When P63/mmc Ti(10-11) on Pmc21 AlGaN2(010) [wurtzite (10-10)] is calculated with r2SCAN+rVV10, the minimum atom–atom distance between film and substrate is 1.89 Å and the dipole potential step across the interface is -0.51 eV. When InSe (0001) [P6₃/mmc]/MgWO₄ (010) is calculated with r2SCAN+rVV10, the work of separation per unit area is 0.29 J/m^2, the minimum atom–atom distance between film and substrate is 3.14 Å and the dipole potential step across the interface is 0.00 eV. We ran r2SCAN+rVV10 on Ta (110)/Ta₂O₅ (110) and found that its vertical distance across the interface is 1.23 Å. We ran r2SCAN+rVV10 with HSE06 band edges on the FeNi (100)/Cu₂O (110) interface (remark: this method failed a lab check: a barrier's change between two metals on one substrate) and found that its Schottky barrier to the conduction band is 0.81 eV and its Schottky barrier to the valence band is 1.14 eV. We ran r2SCAN meta-GGA on a-Zn₀.₉Hf₀.₁O₀.₆₇N₀.₂₉ deposited on Si (remark: a learned potential made the glass; this method failed its lab check) and found that its density of the dielectric is 5.742 g/cm3 and its insulator's high-frequency relative permittivity ε_∞ is 4.845. We ran r2SCAN meta-GGA on amorphous SiO₂/largely crystalline HfO₂ with a mixed oxide layer of 75% Nb and 25% Ta (remark: a learned potential made the glass) and found that its threshold voltage shift is -0.292 V, its change in thickness on adding the layer is 3.323 Å and its E_form per cation w.r.t. crystalline oxide is 0.034 eV. We ran r2SCAN+rVV10 on Cu (111)/α-silicon nitride-type Si₃N₄ (10−10) and found that its vertical distance across the interface is 1.84 Å. When Sn (100)/NiAl (110) is calculated with r2SCAN+rVV10, the work of separation per unit area is 1.57 J/m^2, the minimum atom–atom distance between film and substrate is 2.55 Å and the work function difference (Sn minus NiAl) is -0.68 eV. When NbAs (103)/Zr₂Se (100) is calculated with r2SCAN+rVV10, the work of separation per unit area is 2.17 J/m^2, the minimum atom–atom distance between film and substrate is 2.46 Å and the work function difference (NbAs minus Zr₂Se) is 1.02 eV. When CaSe (100) covered by InI (010) is calculated with r2SCAN+rVV10 with HSE06 band edges, the valence band offset of InI with respect to CaSe is 0.58 eV and the conduction band offset of InI with respect to CaSe is -0.85 eV. We ran r2SCAN+rVV10 on HfSiO₄ (101)/Ta (110) (remark: this method missed its lab check) and found that its electronic contribution to the film's out-of-plane dielectric constant is 3.77. We ran r2SCAN+rVV10 on Fm-3m ZrO2(111), distorted by relaxation, on Fm-3m Pt(111), which rearranged (remark: this method missed its lab check) and found that its electronic contribution to the film's out-of-plane dielectric constant is 5.11.